Calculated properties

According to HSE06, a Ge dangling bond (backed by two Si and one Ge) with added F near the interface of SiO2 on relaxed Si0.5Ge0.5(001) (0.5 Å into the Si0.5Ge0.5 from interface 2) (remark: one site in one model; the site was built around H, so may be tight; a lower structure may be missing; not checked against measurements) has a fluorine binding energy relative to the interstitial 8.8 Å inside Si0.5Ge0.5, with the Fermi level at the valence band maximum of Si0.5Ge0.5 (positive if bound) of 1.69 eV, an energy gained by moving F from an interstitial site 8.8 Å into Si0.5Ge0.5 to the bound site, E_F at the gap centre of Si0.5Ge0.5 of 1.83 eV and a binding energy (bound if positive) versus interstitial F at a depth of 8.8 Å in Si0.5Ge0.5, Fermi energy at the CBM of Si0.5Ge0.5 of 0.95 eV.